DFT results

Within r2SCAN meta-GGA, Rb3HgF5 in P4/mmm is found to have a net magnetic moment μ of 0.0 μB/atom. Within r²SCAN+rVV10, ZnBe3Se4 in P-43m is found to have a net magnetic moment μ of 0.0 μB/atom. Cs2SrF4 in Cmce was studied in DFT (PBEsol), where its net magnetic moment μ equals 0.0 μB/atom. Within r2SCAN meta-GGA, Ra<sub>3</sub>AsAtI<sub>2</sub> in Pmmm is found to have a net magnetic moment μ of 0.0 μB/atom. Within r2SCAN meta-GGA, scheelite-type CaCrO<sub>4</sub> is found to have a net magnetic moment μ of 0.0 μB/atom. AgCuBr<sub>2</sub> in P-4m2 was studied in r²SCAN+rVV10, where its net magnetic moment μ equals 0.0 μB/atom. Within r²SCAN+rVV10, Sr<sub>2</sub>PdO<sub>3</sub> in Immm is found to have a net magnetic moment μ of 0.0 μB/atom. LiV3O6 in P21/c was studied in r2SCAN meta-GGA, where its net magnetic moment μ equals 0.4 μB/atom. Li<sub>3</sub>BeBrF<sub>4</sub> in R3m was studied in r2SCAN meta-GGA, where its net magnetic moment μ equals 0.0 μB/atom. WBe<sub>4</sub>C<sub>3</sub> in P6<sub>3</sub>/mmc was studied in r2SCAN meta-GGA, where its net magnetic moment μ equals 0.0 μB/atom. MnTiO<sub>4</sub> in P2<sub>1</sub>/m was studied in r²SCAN+U, where its net magnetic moment μ equals 0.0 μB/atom. Within DFT (PBE), CH2B2O2 in I212121 is found to have a net magnetic moment μ of 0.0 μB/atom.